Computed values

intermetallic Ta5Mo2 (#166)
functional: LDA
theoretical energy gap: 0.00 eV

Rb2PdF6 (rubidium palladium fluoride) (#164), at 5 GPa
functional: TPSSh
theoretical energy gap: 3.62 eV

ordered Sn0.8Ge0.2S (#79)
functional: r2SCAN+rVV10
theoretical energy gap: 0.55 eV

PbSi2CGe2 (#156)
functional: WC
theoretical energy gap: 0.00 eV

NaLiSn2F6 (sodium lithium tin fluoride) (#146)
functional: LDA
theoretical energy gap: 3.69 eV

Sn3Ge5 (Cm), +1% biaxial strain in the (001) plane
functional: HSE06
theoretical energy gap: 0.00 eV

RbBaHgBi (F-43m)
functional: WC
theoretical energy gap: 0.62 eV

YNiB2 (Amm2), at 6 GPa
functional: LDA
theoretical energy gap: 0.00 eV

Li2TlAlSe2S2 (C2)
functional: HSE06
theoretical energy gap: 2.09 eV

MgZn2S3 (magnesium zinc sulfide) (#119)
functional: PBEsol
theoretical energy gap: 2.39 eV

MgHg2Te3 (magnesium mercury telluride) (#36)
functional: HSE06
theoretical energy gap: 1.07 eV

CrB4 (chromium tetraboride) (#71), -1.6% [100] uniaxial strain
functional: HSE06
theoretical energy gap: 0.00 eV

CaMg2Sb2 (calcium magnesium antimonide) (#164), at 2 GPa
functional: GW (G₀W₀@PBE)
theoretical energy gap: 1.37 eV

MgPbSSe (#115)
functional: GW (G₀W₀@r2SCAN)
theoretical energy gap: 1.79 eV

Ag2HgSnS4 (silver mercury tin sulfide) (#121), +1% [001] uniaxial strain, lateral dimensions fixed
functional: HSE06
theoretical energy gap: 1.01 eV
measured: unstrained Ag2HgSnS4 (wurtzite-stannite, Pmn21): band gap 1.32 eV

2H-aluminum phosphide
functional: HSE06
theoretical energy gap: 2.68 eV
measured: AlP (cubic, F-43m): band gap 2.4 eV (298 K)